LiPbSi in No. 194 by AM05 → volume 20.6 Å³ per atom
GaTaO4 in No. 36, biaxially strained by -2% in the (010) plane by PET-OMat-S (machine-learned potential) → E(ε) − E(0) 6.074 meV per atom, mean in-plane stress (negative in compression) -3.875 GPa
Sr2HfZrO6 in No. 87 by TPSS → formation energy -3.41 eV per atom
RbCa4AsO3 in P-6m2, +1.6% uniaxial strain along [0001] by DFT (PBE) → volume 25.4 Å³ per atom
Cd4MnS5 in R3m, -3% biaxial strain in the (0001) plane by PET-OMat-S (machine-learned potential) → volume 24.4 Å³ per atom
Pb2TiSnO6 in No. 225, [110] axis strained uniaxially by +1% by mBJ → calculated E_gap 3.18 eV
Mg4TiN4 in No. 215 by PET-OMAD-S (machine-learned potential) → lowest Γ-point phonon frequency excluding acoustic modes (imaginary reported as negative) 196.8 1/cm
HfAsI in No. 156, biaxially strained by -1% in the (0001) plane by GW (G0W0 from PBE) → calculated E_gap 1.59 eV